formula & space group & case & functional & result \\
\hline
PdTiF8 & C2 & compare: unasked & BEEF-vdW & formation energy calculated with the BEEF-vdW functional -2.339 eV per atom; σ(ΔEf) over the BEEF-vdW ensemble 0.200 eV per atom \\
Al2 Sr1 & #141 & compare: structure & BEEF-vdW & formation energy calculated with the BEEF-vdW functional -0.198 eV per atom; σ(ΔEf) over the BEEF-vdW ensemble 0.191 eV per atom; ensemble standard deviation of the energy relative to the lower-energy structure reported in its trial 50 meV atom⁻¹; fraction of the ensemble placing it below the lower-energy structure in its trial report 12 % \\
B2 H6 & #14 & compare: mixture & BEEF-vdW & formation energy calculated with the BEEF-vdW functional -0.027 eV per atom; σ(ΔEf) over the BEEF-vdW ensemble 0.097 eV per atom; spread in the energy relative to the mixture of competing phases 21 meV atom⁻¹; proportion of ensemble members predicting it to be more stable than the competing-phase mixture 58 % \\
1T-PdSe2 & - & compare: structure & BEEF-vdW & formation energy calculated with the BEEF-vdW functional -0.226 eV per atom; σ(ΔEf) over the BEEF-vdW ensemble 0.071 eV per atom; ensemble standard deviation of the energy relative to the lower-energy structure reported in its trial 56 meV atom⁻¹; fraction of the ensemble placing it below the lower-energy structure in its trial report 33 % \\
In1 Pt2 Sc2 & #127 & compare: mixture & BEEF-vdW & formation energy calculated with the BEEF-vdW functional -1.019 eV per atom; σ(ΔEf) over the BEEF-vdW ensemble 0.126 eV per atom; spread in the energy relative to the mixture of competing phases 17 meV atom⁻¹; proportion of ensemble members predicting it to be more stable than the competing-phase mixture 86 % \\
C3 F6 K2 O4 & #8 & compare: mixture & BEEF-vdW & formation energy calculated with the BEEF-vdW functional -1.889 eV per atom; σ(ΔEf) over the BEEF-vdW ensemble 0.116 eV per atom; spread in the energy relative to the mixture of competing phases 13 meV atom⁻¹; proportion of ensemble members predicting it to be more stable than the competing-phase mixture 0.0 % \\
defect chalcopyrite CdIn2Te4 & - & compare: elements & BEEF-vdW & formation energy calculated with the BEEF-vdW functional -0.384 eV per atom; σ(ΔEf) over the BEEF-vdW ensemble 0.068 eV per atom \\
B2 Ca5 Li2 N6 & #10 & compare: mixture & BEEF-vdW & formation energy calculated with the BEEF-vdW functional -0.973 eV per atom; σ(ΔEf) over the BEEF-vdW ensemble 0.260 eV per atom; spread in the energy relative to the mixture of competing phases 5 meV atom⁻¹; proportion of ensemble members predicting it to be more stable than the competing-phase mixture 0.0 % \\